Calculated properties

Calculations on In2GaP2As (space group I-4m2) ((001) in-plane biaxial strain of -1.5%) with HSE06 yield a calculated band gap E_g of 1.27 eV.